DFT results

r2SCAN meta-GGA run on Ag5Au2 (C2/m), -1% biaxial strain in the (100) plane finished: volume = 17.3 Å³ per atom
DFT (PBEsol) run on ordered MnAl2.5Ga0.5 (Pbam) (remark: not the ground state; without LO-TO splitting) finished: highest zone-center phonon frequency = 382 cm⁻¹
HSE06 hybrid DFT run on Ba3Co2O6 (I4/mmm) finished: calculated band gap = 0.00 eV
rSCAN run on CdGeTeO6 (P-31c) (remark: doubtful: it includes the strain energy of another functional's geometry) finished: formation energy = -1.50 eV per atom
HSE06+D3 run on C10H4F2O2Te (Pnma) finished: bulk modulus = 9 GPa
GW (G0W0@r2SCAN) run on TlSr2BiO5 (Immm) finished: calculated smallest direct gap = 3.503 eV
r2SCAN-L run on Ca3Fe2O5Cl2 (I4/mmm) finished: net magnetic moment = 0.68 μB per atom
DFT-LDA run on SiS (silicon monosulfide) (Cmc21), +2.25% uniaxial strain along [100], other dimensions held finished: energy relative to the unstrained cell = 5.690 meV/atom, uniaxial stress, positive in tension = 3.840 GPa
BLYP run on VIrGe (P-42m) (remark: doubtful: it includes the strain energy of another functional's geometry) finished: formation energy = -0.27 eV per atom
MACE-MPA-0 (machine-learned potential) run on Ti2V2C3 (R3m) finished: elastic constant C44 = 6.47 GPa, Poisson's ratio (Hill average) = 0.411
optB88-vdW run on Na2ScMnO4 (P2/m) finished: density of states within about 0.2 eV of the Fermi level = 0.103 states/eV per atom, spin polarisation near the Fermi level = 99.98 %, largest spin moment on one atom = 3.559 μB
rev-vdW-DF2 run on Mg2SOCl2 (C2) finished: formation energy = -1.69 eV per atom
r2SCAN meta-GGA run on Ga4As3F3 (Cm) (remark: doubtful: the cells may differ in a second way, such as a distortion that only some of them made, so their differences needn't come from the stated change) finished: hole mass (harmonic mean over directions) = 0.189 m_e
HSE06 hybrid DFT run on LuBiO4 (P21/c), -0.5% uniaxial strain along [001] finished: longest distance from Bi to its first shell of neighbours = 2.116 Å
r2SCAN meta-GGA run on Mg3CdO4 (R-3m) finished: mean electron effective mass = 0.43 electron masses
MVS run on La2Fe2O3S2 (I4/mmm), spins ferromagnetic finished: net magnetic moment = 0.89 μB per atom
HLE17 run on Pd3Si4 (R-3m), +2.4% biaxial strain in the (0001) plane finished: density of states within about 0.2 eV of the Fermi level = 0.358 states/eV per atom
SevenNet-l3i5 (machine-learned potential) run on FePt6Ag (P4/mmm) finished: elastic constant C44 = 76.97 GPa, Poisson's ratio (Hill average) = 0.368, longitudinal speed of sound in a polycrystal = 4.062 km/s, transverse speed of sound in a polycrystal = 1.858 km/s, elastic Debye temperature = 250.8 K
PET-OMAD-S (machine-learned potential) run on SrZn2InGe (I4mm) finished: shear modulus (Hill average) = 24.56 GPa, Young's modulus (Hill average) = 63.90 GPa, elastic constant C11 = 88.41 GPa, elastic constant C12 = 26.94 GPa, elastic constant C13 = 39.52 GPa, elastic constant C33 = 94.36 GPa
r2SCAN meta-GGA run on LiIn2BiSe2 (I-4m2) finished: density = 5.556 g/cm³, mean distance to the nearest neighbour = 2.652 Å, lattice constant a = 4.456 Å, mean distance from the Li site to its 4 nearest neighbours = 2.571 Å
OFR2 run on Ti3Ru2Ir (I4/mmm), I4/mmm order with 67% unlike pairs (remark: doubtful: it includes the strain energy of another functional's geometry) finished: energy relative to the P4/mmm order = -5.856 meV/atom
TASK run on 6R-tantalum disulfide (R3m) finished: density of states within about 0.2 eV of the Fermi level = 0.519 states/eV per atom
DFT-LDA run on K2TeI6 (potassium hexaiodotellurate) (I4/m) finished: hole mass (harmonic mean over directions) = 0.927 m_e
PET-MAD-S 1.6 (machine-learned potential) run on Ba6MoWO12 (R-3), +2% biaxial strain in the (10-10) plane finished: volume = 18.7 Å³ per atom